EAM (force field) gives the (100) Cu₂Ni₅Ti surface [I4/mmm, No. 139] (9.0 Å thick layer) a surface energy of 1.7 J m⁻².
r2SCAN+SOC predicts that Mg_{Sn}× in Au₄CuMg₂Sn [R-3m, No. 166] (supercell of 32 atoms) has a DOS within ~0.4 eV of EF of 0.274 states/eV per atom.
PET-OMat-S+D3(BJ) (machine-learned potential) gives Hf₂S₁₀SnZr₂ [C2/m, No. 12] a G_VRH of 25.86 GPa, an aggregate Young's modulus Y (VRH) of 64.21 GPa and a Poisson's ratio (Hill) of 0.241.
optB86b-vdW gives Ge_{N} in pyrite-type N₂Pt (1 of 16 replaced) (remark: doubtful) a total spin magnetic moment of the cell of 0.300 μB and a maximum site-projected spin moment of 0.083 μB.
DFT-r2SCAN predicts that the (110) Hf₂MnRh surface [Fm-3m, No. 225] (4.5 Å thick layer) has a magnetic moment per atom of 0.5 μB per atom.
DFT-HSE06 predicts that AgCuLi₁₀O₈ [C2/m, No. 12] has a median optical transition energy of 6.540 eV and an E_mix (ref. Li₅CuO₄ and Li₅AgO₄, both C2/m) of 3.060 meV/atom.
N12 predicts that the (11-20) surface of PdGaO2 [R-3m] (13.2 Å film) (remark: doubtful: it includes the strain energy of another functional's geometry) has a surface energy of 1.2 J m⁻².
DFT-PBEsol gives In_{Al} (site 1 of 2) in Al₄Co₂CuNi [Amm2, No. 38] (1 of 16 replaced) an energy of substitution of 1.6 eV.
EAM (force field) gives CoNiCu2 [P-6m2] a lowest ω_opt(Γ) (< 0 if imaginary) of 81.44 1/cm.
DFT-PBEsol predicts that the (100) Ge₂Ni₂Yb surface [I4/mmm, No. 139] (6.0 Å thick layer) has a work function Φ of 4.0 eV.
DFT-r2SCAN predicts that CoIn₅ [I4/mcm, No. 140] has a lattice parameter a of 7.092 Å and a c-axis length of 10.44 Å.
DFT-PBEsol gives the (10-10) Co₃GeHf₂ surface [P6₃/mmc, No. 194] (12.9 Å thick layer) a surface energy of 2.7 J m⁻².
PET-OMat-S (machine-learned potential) predicts that Ga substituting for B in Rh6BSn4 [P63/mmc] (1 in 4) has an energy of substitution of 1.6 eV.
DFT-HSE06 gives MoNb₂Ni [P4/mmm, No. 123] a DOS within ~0.4 eV of EF of 0.675 states/eV per atom.
DFT-HSE06 gives the (10-10) surface of Ti6ZnAs2 [P-62m] (5.9 Å film) (remark: doubtful: it includes the strain energy of another functional's geometry) a surface energy of 2.2 J m⁻².
r2SCAN+SOC predicts that fluorite-type Al₂Pt [Fm-3m, No. 225] has a DOS within ~0.4 eV of EF of 0.379 states/eV per atom.